At the r²SCAN + spin-orbit coupling level, holes in monoclinic LaY2In3Te6 [C2/m] (remark: The undoped crystal's own electrons and holes change the coefficient by 10 μV/K or more up to 10¹⁸ per cm³ at 300 K, up to 10¹⁹ at 600 K and up to 10¹⁹ at 900 K, and the second set's often at heavier doping and lower temperature too. Those values hang on the gap, and on giving electrons and holes the same relaxation time. r2SCAN usually makes a gap too narrow. HSE06 gives these bands a gap of 0.28 eV) shows a maximum PF/τ at 900 K with a Seebeck coefficient of at least 100 μV/K in magnitude of 7.5 ×10¹⁰ W/(m K² s).
According to r²SCAN and r²SCAN+rVV10, tetragonal La5GaSe8 [I-4] (remark: signs depend on the cell's orientation) has an ionic contribution to the Pockels coefficient r63 of -0.61 pm/V, an ionic contribution to the Pockels coefficient r13 of 0.98 pm/V, an ionic contribution to the Pockels coefficient r41 of 0.11 pm/V and an ionic contribution to the Pockels coefficient r51 of 0.16 pm/V.
At the r²SCAN level, CsH3P2O7·H2O [P-1] shows a Frohlich constant for electrons of 3.73, a binding energy of the electron polaron of 204 meV, a polaron-renormalized electron effective mass of 1.2 m_0, a hole polaron coupling constant (Froehlich alpha) of 21.3 and a mean energy of the longitudinal polar phonons of 52 meV.
According to r²SCAN + spin-orbit coupling, electrons in ramsdellite TiO2 [Pnma] has a thermoelectric power (TEP) at 900 K with doping of 1e+18 per cubic centimetre of -843 μV K⁻¹, a thermoelectric power (TEP) at 900 K with doping of 1e+19 per cubic centimetre of -645 μV K⁻¹, a thermoelectric power (TEP) at 900 K with doping of 1e+20 per cubic centimetre of -447 μV K⁻¹ and a thermoelectric power (TEP) at 900 K with doping of 1e+21 per cubic centimetre of -253 μV K⁻¹.
At the r²SCAN level, monoclinic Ho(SeO3)F [P2_1/c] shows a single-axis rms displacement u_rms (Ho, 298 K) of 0.072 angstrom, a single-axis rms displacement u_rms (Se, 298 K) of 0.074 angstrom, a single-axis rms displacement u_rms (O, 298 K) of 0.096 angstrom and a single-axis rms displacement u_rms (F, 298 K) of 0.105 angstrom.
According to r²SCAN + spin-orbit coupling, holes in tetragonal Ag2MgSiS4 [I-4] has a maximum power factor per unit relaxation time (PF/τ) at room temperature of 18 ×10¹⁰ W/(m K² s), a maximum power factor per unit relaxation time (PF/τ) at 600 K of 34 ×10¹⁰ W/(m K² s) and a maximum power factor per unit relaxation time (PF/τ) at 900 K of 38 ×10¹⁰ W/(m K² s).
According to r²SCAN and HSE06, orthorhombic Sr2YCu2GaO7 [Ima2] has a maximum thickness-shear electromechanical coupling coefficient k² of 1.2 %, a largest effective transverse piezoelectric coefficient of a clamped film of 0.40 C m⁻² and a (e_31,f²/ε)_max of 1.4 GPa.
According to r²SCAN+U, monoclinic NiAu2GeO4 [P2/m] (at 600 K) has an intragranular κ_lat along the a axis (grain size 100 nm) of 5.5 W/(m K), a phonon thermal conductivity in the b direction inside one 100 nm grain of 6.5 W/(m K) and a lattice contribution to the thermal conductivity along c within one grain of size 100 nm of 5.5 W/(m K).
According to HSE06 + spin-orbit coupling, electrons in TaNiAs [Pnma] has a thermoelectric power (TEP) at 600 K with doping of 1e+18 per cubic centimetre of 26 μV K⁻¹, a thermoelectric power (TEP) at 600 K with doping of 1e+19 per cubic centimetre of 22 μV K⁻¹, a thermoelectric power (TEP) at 600 K with doping of 1e+20 per cubic centimetre of -19 μV K⁻¹ and a thermoelectric power (TEP) at 600 K with doping of 1e+21 per cubic centimetre of -75 μV K⁻¹.
At the r²SCAN level, the Y 3d core level of Chevrel-phase YMo6S8 [R-3] (reference: yttrium, in space group 194) shows a XPS binding energy referenced to E_F of 157.54 eV, a binding energy shift ΔE_B of 1.74 eV, an initial-state CLS of 1.18 eV and a relaxation contribution to the binding energy shift of 0.56 eV.
According to HSE06 + spin-orbit coupling, electron carriers in orthorhombic AgSbS [Pnma] has a thermoelectric power (TEP) at room temperature with doping of 1e+18 per cubic centimetre of -520 μV K⁻¹, a thermoelectric power (TEP) at room temperature with doping of 1e+19 per cubic centimetre of -323 μV K⁻¹, a thermoelectric power (TEP) at room temperature with doping of 1e+20 per cubic centimetre of -132 μV K⁻¹ and a thermoelectric power (TEP) at room temperature with doping of 1e+21 per cubic centimetre of -22 μV K⁻¹.
At the r²SCAN level, trigonal niobium subcarbide (Nb2C) [P-3m1] (at 600 K) (remark: metallic, and in good metals electrons carry most of the heat; by r2SCAN, their part is 32 W/(m K) at 300 K; the lattice part leaves out scattering by electrons, so may be too high) shows a lattice thermal conductivity of 67 W/(m K), an isotopically pure lattice thermal conductivity of 67 W/(m K), a lattice thermal conductivity κ_L for 100 nm grains of 37 W/(m K), a lattice thermal diffusivity of 24 mm²/s, a heat capacity at constant volume (C_v) of 2.74 MJ/(m³ K) and a heat-capacity-weighted mean anharmonic linewidth relative to frequency (%) of 0.31.
At the r²SCAN level, La3Ni2B2N3 [I4/mmm] shows a compressive thermal stress along a per unit temperature rise in a fixed cell at room temperature of 4.1 MPa/K, a b-axis thermal pressure coefficient at room temperature of 4.1 MPa/K and a thermal pressure slope ∂P_th/∂T along c at room temperature of 5.3 MPa/K.
According to r²SCAN, cryolite-type Na3ScCl6 has a formation energy relative to the convex hull of 0.0 meV per atom, an atomization energy per atom of 3.75 eV atom⁻¹ and a ρ_calc of 2.31 g/cc.
At the r²SCAN + spin-orbit coupling level, electron carriers in tetragonal Ba3SrTi4O12 [I4mm] shows a thermoelectric power (TEP) at room temperature with doping of 1e+18 per cubic centimetre of -531 μV K⁻¹, a thermoelectric power (TEP) at room temperature with doping of 1e+19 per cubic centimetre of -335 μV K⁻¹, a thermoelectric power (TEP) at room temperature with doping of 1e+20 per cubic centimetre of -158 μV K⁻¹ and a thermoelectric power (TEP) at room temperature with doping of 1e+21 per cubic centimetre of -34 μV K⁻¹.
According to HSE06 + spin-orbit coupling, electrons in Y4O4S3 [Amm2] has a thermoelectric power (TEP) at 600 K with doping of 1e+18 per cubic centimetre of -597 μV K⁻¹, a thermoelectric power (TEP) at 600 K with doping of 1e+19 per cubic centimetre of -400 μV K⁻¹, a thermoelectric power (TEP) at 600 K with doping of 1e+20 per cubic centimetre of -214 μV K⁻¹ and a thermoelectric power (TEP) at 600 K with doping of 1e+21 per cubic centimetre of -68 μV K⁻¹.